Calculated properties

crystal  system  method  remark  result
clean (001) surface of monoclinic WO3  ordered monolayer of the thiol C6H5F9S (R-SH → RS* + H*, R = 1H,1H,2H,2H-perfluorohexyl, H* on a surface anion), molecular coverage 1.84 nm⁻², 1 per periodic cell  r2SCAN+rVV10 on rev-vdW-DF2 geometries  this kind of calculation missed its lab check; such changes were mostly too negative; protons moved, so the layer isn't quite the equation's product  change in work function on coating (the step in the vacuum level, with no band bending) -0.47 eV
the Mo adatom on Al/Mo-terminated A15 Mo3Al(211)  ideal cut, lowest-energy termination  PBEsol  not checked against measurements; this ideal face wouldn't be stable in equilibrium  effective formation energy (against the bulk, stoichiometric crystal at 300 °C) 0.51 eV
bare TiN(100)  reaction [C4H9S]* + Mo(MeCp)(CO)2(NO) → [C4H9S]Mo(MeCp)(CO)(NO)* + CO (Mo(MeCp)(CO)2(NO) = dicarbonyl(methylcyclopentadienyl)(nitrosyl)molybdenum) at a full inhibitor layer of butanethiol (bound by BuSH → C4H9S* + ½ H2; 5.6 per nm²), 1.78 nm² cell, gas at 10 Pa  transition-state theory on rev-vdW-DF2//r2SCAN+rVV10  not checked against measurements; from a constrained structure, not a true saddle; the final products' energy is unknown; the reference layer relaxed to a lower form; with estimated vibrations  log10 of the net rate per site in s⁻¹, ignoring competing reactions (150 °C) -54.6; log10 of the net rate per site in s⁻¹, ignoring competing reactions (250 °C) -44.9; log10 of the net rate per site in s⁻¹, ignoring competing reactions (350 °C) -38.2
Cl-terminated Si(100)-(2×1), one Cl per dimer atom  etch step (*Ge)SiCl3 + Cl(g) → *Ge• + SiCl4(g) (Cl• breaking the last Si-Ge back bond, from the Si side; once the site has reacted with 2 Cl2; Ge in place of three of the site's Si neighbours), 1.18 nm² supercell  rev-vdW-DF2//r2SCAN+rVV10  r2SCAN+rVV10 missed its lab check on barriers; a lower path may exist; includes the strain of a crowded layer; semilocal DFT tends to lower or remove radicals' barriers; without the halogen atom's spin-orbit coupling  transition-state energy (relative to the separated reactants) -0.11 eV
loss of one H atom from adsorbed AlH2(CH3) to the Al/Ir-terminated IrAl(110) surface, leaving AlH(CH3)* and H*  -  harmonic transition-state theory on optB88-vdW//rev-vdW-DF2  the same calculation in rev-vdW-DF2 missed its lab check on barriers  log10 of the reaction probability per collision from the gas (300 °C) 0.0
GaHI⁺ formation from gas-phase GaHI2 (e⁻ + GaHI2 → GaHI⁺ + I + 2e⁻)  -  PBE0-D3(BJ)//ωB97X-D3(BJ)  not checked against measurements  thermochemical threshold energy at 0 K 10.25 eV
GaF3(01-12) at its fivefold site  reaction Ga* + 3 F* + Si(CH3)3(OCH3)(g) → Ga vacancy + GaF2(OCH3)(g) + SiF(CH3)3(g) at a top Ga atom (originally bonded to 5 F), 2.01 nm² cell  r2SCAN+rVV10  this method missed its lab check on which materials etch  overall reaction energy per atom removed 4.42 eV
otherwise clean GaN(10-10), with one In atom in the nearest like top site that isn't bonded to the site  reaction H* + H* → H2(g) (recombinative desorption) at two bonded surface atoms (Ga-H and N-H), 1.32 nm² cell  transition-state theory on ωB97M-V//r2SCAN+rVV10  r2SCAN+rVV10 missed its lab check on barriers  log10 of the rate constant of crossing the barrier in s⁻¹ (700 °C) 0.2; log10 of the rate constant of crossing the barrier in s⁻¹ (900 °C) 2.4; log10 of the rate constant of crossing the barrier in s⁻¹ (1100 °C) 4.1
germanium  divacancy (Vac_Ge–Vac_Ge), at the measured lattice, charge -2, spin 1, about C2h symmetry, nucleus: Ge with 3 Ge at 2.48 to 2.52 Å, with the most spin, mean of 4 alike  HSE06  the ground state is unsure; probably depends on the cell's size  net spin on the atom (in its Voronoi cell) 0.152 electrons; net s spin on the atom (in its PAW sphere) 0.034 electrons; net p spin on the atom (in its PAW sphere) 0.058 electrons; net d spin on the atom (in its PAW sphere) 0.001 electrons
amorphous In-Ga-O with In:Ga = 1:1  O atom (bonded to 2 In and 1 Ga; 2.68 Å from the defect) at an O vacancy holding one H (charge -1; as H on metal; the missing O was bonded to 2 In and 1 Ga; nearest metals Ga at 1.7 Å, In at 2.3 Å, In at 2.4 Å, Ga at 3.1 Å and In at 3.2 Å)  LAK on r2SCAN geometries  such values missed their lab check; a learned potential made the glass; metals trap two of the electrons, and in HSE06 such forms are almost never as stable as charge +1  quadrupole coupling C_Q of ¹⁷O 4.69 MHz
clean Ru(0001)  reaction C5HF6O2* + H2 → Hhfac + H* at a full inhibitor layer of hexafluoroacetylacetone (enol) (bound by Hhfac → C5HO2F6* + ½ H2; 2.5 per nm²), 10 Pa gas pressure, 1.57 nm² cell  transition-state theory on r2SCAN+rVV10  this method missed its lab check on layers' densities and losses; the adsorbed molecule has a nearly broken bond; the loss may only thin the layer; with estimated vibrations  log10 of the net rate per site in s⁻¹, ignoring competing reactions (150 °C) -12.0; log10 of the net rate per site in s⁻¹, ignoring competing reactions (250 °C) -7.8; log10 of the net rate per site in s⁻¹, ignoring competing reactions (350 °C) -4.9; log10 of the net rate per site in s⁻¹, ignoring competing reactions (450 °C) -2.9
trisilicon tetranitride  lattice N atom given an initial recoil energy, β-Si3N4 structure, on a threefold axis, bonded to 3 Si, 182-atom cell at 0 K, kicked along [-0.73 0.22 0.51 1], 40° from pointing at a bonded neighbour, on a line that passes 0.4 Å from the Si atom 4.3 Å ahead, one trajectory after a recoil of 15.7 eV  r2SCAN molecular dynamics  -  distance of the struck atom from its site (at 25.98 fs) 1.83 Å; distance of the struck atom from its site (at 40.13 fs) 2.00 Å; distance of the struck atom from its site (at 59.14 fs) 2.18 Å; distance of the struck atom from its site (at 88.28 fs) 1.87 Å; distance of the struck atom from its site (at 129.88 fs) 1.51 Å; distance of the struck atom from its site (at 196.11 fs) 1.23 Å
amorphous In-Ga-Zn oxide (In:Ga:Zn = 1:1:4)  Zn atom (bonded to 4 O; 3.86 Å from the defect) at an O vacancy (charge 0; the missing O was bonded to 1 Ga and 3 Zn; nearest metals Zn at 1.5 Å, Ga at 1.6 Å, Zn at 2.2 Å, Zn at 2.6 Å and Zn at 2.8 Å)  HSE06 on r2SCAN geometries  such values missed their lab check; a learned potential made the glass; includes a lasting rearrangement of the glass  quadrupole coupling C_Q of ⁶⁷Zn 10.9 MHz
HfO2 (polar orthorhombic, No. 29) doped with Y on 3.12% of cation sites and F on 1.56% of anion sites  zero stress, single Hf31YO63F SQS, homogeneous polarization switching via Pbcm, O ions crossing the cation planes  r2SCAN  the same calculation in r2SCAN+rVV10 missed its lab check; real films switch at far lower fields  intrinsic coercive field from the path's steepest slope (forward) 18.0 MV/cm; intrinsic coercive field from the path's steepest slope (backward) 18.0 MV/cm
Mo(C6H6)2 on unpassivated, bare Co(0001)  1.19 intact molecules per nm²  rev-vdW-DF2  partly dissociated, with a bond stretched by over 18%  shortest bond from adsorbate Mo to surface Co 2.49 Å
polar orthorhombic (Pca21) ZrO2 with Y on 6.25% of the cation sites and compensating vacancies on 1.56% of the O sites  (111) film at -1% biaxial strain, one quasi-random Zr30Y2O63 cell, uniform polarization reversal with the polar and spacer layers swapping roles  LDA  not checked against measurements  switching barrier 30.3 meV per formula unit; energy of the reversed state relative to the start, with the dopants left in place 19.2 meV per formula unit; spontaneous polarization (half the charge switched along c) 51.7 μC/cm²